compound, space group, system, functional, remark, result, observed
Sn2SeTe3, P3m1, -, rVV10, doubtful, density of states within about 0.4 eV of the Fermi level 0.584 states/eV per atom, -
W3SnSe5Te3, Pm, -4.5% uniaxial strain along [010], PBE+D3(BJ), -, "density of states within about 0.4 eV of the Fermi level 0.262 states/eV per atom; energy relative to the unstrained cell 20.78 meV/atom; uniaxial stress, positive in tension -6.491 GPa", -
Nb3TaO8, C222, +2.25% shear strain between [100] and [001], DFT (PBE), -, density of states within about 0.4 eV of the Fermi level 0.193 states/eV per atom, -
TaMo3S5Te3, Pm, -, DFT-LDA, -, density of states within about 0.4 eV of the Fermi level 0.314 states/eV per atom, -
Ta5W2C7, R-3m, "+2.25% biaxial strain in the (0001) plane, other dimensions held", DFT (r2SCAN), -, "density of states within about 0.4 eV of the Fermi level 0.361 states/eV per atom; mean in-plane stress, positive in tension 16.55 GPa", -
TiVW2N2, C2221, -1% biaxial strain in the (001) plane, DFT-LDA, -, "density of states within about 0.4 eV of the Fermi level 0.422 states/eV per atom; energy relative to the unstrained cell 4.095 meV/atom; mean in-plane stress, positive in tension -6.195 GPa", -
Ni9Sn2Sb, I4/mmm, "+3% uniaxial strain along [100], other dimensions held", DFT (PBE), "doubtful: the average over energy may be far from the value at the Fermi level itself, and can even change the other way", density of states within about 0.4 eV of the Fermi level 0.910 states/eV per atom, -
CoRh2Ni3Al6, Pmm2, -, DFT (PBEsol), -, density of states within about 0.4 eV of the Fermi level 0.496 states/eV per atom; spin polarisation near the Fermi level -0.90 %; largest spin moment on one atom 0.353 μB, -
Ge3Si5C4, Pm, -0.8% biaxial strain in the (100) plane, DFT-LDA, -, density of states within about 0.4 eV of the Fermi level 0.176 states/eV per atom, -
Cd3Mn2Te5, R-3m, spins alternating (10-10) planes, DFT (PBE), -, density of states within about 0.4 eV of the Fermi level 0.267 states/eV per atom; largest spin moment on one atom 4.346 μB, -
GeSe2 (germanium diselenide), Pa-3, -, DFT-LDA, doubtful, density of states within about 0.4 eV of the Fermi level 0.206 states/eV per atom, -
LaIr3, R-3m, +3% uniaxial strain along [1-100], DFT (PBEsol), "doubtful: the cells may differ in a second way, such as a distortion that only some of them made, so their differences needn't come from the stated change", "density of states within about 0.4 eV of the Fermi level 0.899 states/eV per atom; energy relative to the unstrained cell 6.318 meV/atom; uniaxial stress, positive in tension 5.151 GPa", -
fcc barium, -, -, DFT (PBEsol), -, density of states within about 0.4 eV of the Fermi level 1.706 states/eV per atom; shear modulus (Hill average) 4.81 GPa; Young's modulus (Hill average) 12.19 GPa; energy relative to the bcc structure 15.62 meV/atom; Poisson's ratio (Hill average) 0.268, "Ba (bcc, Im-3m): shear modulus 4.9 GPa, Young's modulus 12.8 GPa, Poisson's ratio 0.28 (polycrystal, derived from measured elastic moduli)"
TiPt4Te6Se4, P3m1, -, vdW-DF-cx, -, density of states within about 0.4 eV of the Fermi level 0.387 states/eV per atom, -
Fe2CoPd, P4/mmm, -, DFT (PBEsol), -, density of states within about 0.4 eV of the Fermi level 0.832 states/eV per atom; spin polarisation near the Fermi level -59.96 %; largest spin moment on one atom 2.934 μB, -
MnNiBr4, P4/nbm, -, DFT (PBEsol), -, density of states within about 0.4 eV of the Fermi level 0.567 states/eV per atom; spin polarisation near the Fermi level 93.43 %, -
Ru3NiSi8, Pmmm, -, DFT (PBEsol), -, density of states within about 0.4 eV of the Fermi level 0.391 states/eV per atom, -
CuSe, Cmcm, +1.6% biaxial strain in the (001) plane, DFT (PBE), -, density of states within about 0.4 eV of the Fermi level 0.395 states/eV per atom, -
Pb3Hg3S2Se4, P4mm, -, DFT (PBE), doubtful, density of states within about 0.4 eV of the Fermi level 0.226 states/eV per atom, -
Nb7MoN8, Pmm2, +0.8% biaxial strain in the (010) plane, DFT (r2SCAN), -, "density of states within about 0.4 eV of the Fermi level 0.194 states/eV per atom; energy relative to the unstrained cell 2.995 meV/atom; mean in-plane stress, positive in tension 5.795 GPa", -
TaGe2Sb, P3m1, -, r2SCAN+D3(BJ), -, density of states within about 0.4 eV of the Fermi level 0.465 states/eV per atom, -
L10 MnNi, -, at 3 GPa, DFT (r2SCAN), "doubtful: the run may have ended in a false, metastable or unconverged electronic or spin state", density of states within about 0.4 eV of the Fermi level 0.571 states/eV per atom; largest spin moment on one atom 3.679 μB, -
TaReSi, Ima2, -, DFT (PBEsol), -, density of states within about 0.4 eV of the Fermi level 0.483 states/eV per atom, -
HfZrN2, P-3m1, P-3m1 order with 25% unlike pairs, WC, -, density of states within about 0.4 eV of the Fermi level 0.267 states/eV per atom, -
Ga3B3N4P2, P3m1, -, rSCAN, -, density of states within about 0.4 eV of the Fermi level 0.225 states/eV per atom, -
PbRe2O6, R-3m, -1.2% uniaxial strain along [0001], DFT (PBE), -, "density of states within about 0.4 eV of the Fermi level 0.411 states/eV per atom; uniaxial stress, positive in tension -4.912 GPa", -
VSn3S4Se4, P-3m1, -, DFT (PBE), -, density of states within about 0.4 eV of the Fermi level 0.251 states/eV per atom; spin polarisation near the Fermi level 67.75 %; largest spin moment on one atom 1.702 μB, -
Na8InHg3Pb4, P-6m2, "+3% biaxial strain in the (0001) plane, other dimensions held", PBEsol+D3(BJ), -, density of states within about 0.4 eV of the Fermi level 0.341 states/eV per atom, -
TaW2SnS8, Pmm2, -, PBE+D3(BJ), -, density of states within about 0.4 eV of the Fermi level 0.352 states/eV per atom, -
orthorhombic molybdenum digermanide, -, -, DFT (PBE), -, density of states within about 0.4 eV of the Fermi level 0.141 states/eV per atom, -
Ni7Ge2Si2, P3m1, -, vdW-DF2, -, density of states within about 0.4 eV of the Fermi level 0.486 states/eV per atom, -
In2Al4N3Sb3, P3m1, on the lattice of Ga2Al4N3Sb3, r2SCAN+rVV10, -, density of states within about 0.4 eV of the Fermi level 0.256 states/eV per atom, -